DFT results

cubic K2SeBr6 (potassium hexabromoselenate(IV)) in #225, -0.5% biaxial strain in the (001) plane / GGA-PBEsol / conduction-band effective mass 0.31 mₑ
Ga2AlAs3 in I-4m2 / GGA-PBEsol / conduction-band effective mass 0.05 mₑ
Li2NbBiO6 in R3 / LDA / conduction-band effective mass 0.61 mₑ
monoclinic Al2 Ga1 In1 Se6 in #8, -1.2% biaxial strain in the (001) plane / LDA / conduction-band effective mass 0.20 mₑ
monoclinic As5 Ga6 P1 in #8, -0.75% biaxial strain in the (001) plane / GGA-PBE / conduction-band effective mass 0.03 mₑ
monoclinic ZrTiO4 (zirconium titanate) in #12, +2.4% uniaxial strain along [010] / GGA-PBEsol (remark: doubtful) / conduction-band effective mass 2.44 mₑ
trigonal Be2 Cd2 Hg1 Se5 in #156 / RPBE (remark: doubtful: the gap is so narrow that the bands may be inverted) / conduction-band effective mass 0.07 mₑ
orthorhombic HfZrO4 (hafnium zirconate) in #59 / GGA-PBE / conduction-band effective mass 0.98 mₑ
tetragonal Ca1 Hf2 O6 Sr1 in #123 / GGA-PBEsol / conduction-band effective mass 0.47 mₑ
cubic CsBr (caesium bromide) in #225, on the lattice of CsCl / revPBE / conduction-band effective mass 0.36 mₑ
monoclinic Al4 Ga1 N6 Y1 in #8, +1% biaxial strain in the (001) plane, other dimensions held / GGA-PBE / conduction-band effective mass 0.27 mₑ
Ba3HfSn2O9 in P4/mmm / GGA-PBE / conduction-band effective mass 0.23 mₑ
rhombohedral Cu1 Ga1 O6 Ti2 in #146, +0.8% uniaxial strain along [1-100] / GGA-PBE (remark: doubtful) / conduction-band effective mass 3.12 mₑ
polar orthorhombic zirconium oxide, -0.5% biaxial strain in the (001) plane / GGA-PBEsol (remark: doubtful) / conduction-band effective mass 1.23 mₑ
CsY2CuS4 in Cmcm / GGA-PBE / conduction-band effective mass 0.68 mₑ
tetragonal SnO2 (stannic oxide) in #137 / AM05 / conduction-band effective mass 0.16 mₑ; vs expt.: SnO2 (P42/mnm): electron mass 0.3 m_e (density-of-states)
monoclinic Hf1 O8 Ti2 Zr1 in #6 / GGA-PBE / conduction-band effective mass 1.63 mₑ
orthorhombic O8 Si1 Ti1 Zr2 in #65, -3% uniaxial strain along [100] / GGA-PBEsol / conduction-band effective mass 1.61 mₑ
LaLu2ScO6 in P3m1 / LDA (VWN) / conduction-band effective mass 1.29 mₑ
layered lithium niobite, +1% biaxial strain in the (0001) plane / r²SCAN / conduction-band effective mass 1.58 mₑ
tetragonal Ba1 Ca1 O6 Sn2 in #123, on the lattice of CaBaTi2O6 / GGA-PBE / conduction-band effective mass 0.25 mₑ
monoclinic Br3 K4 P3 in #8 / GGA-PBE (remark: doubtful) / conduction-band effective mass 1.41 mₑ
ZrGeO4 in Cmmm / PBE+U / conduction-band effective mass 0.36 mₑ
tetragonal ZnO (zinc(II) oxide) in #136 / GGA-PBEsol / conduction-band effective mass 0.15 mₑ; vs expt.: ZnO (P63mc): electron mass 0.24 m_e (298 K)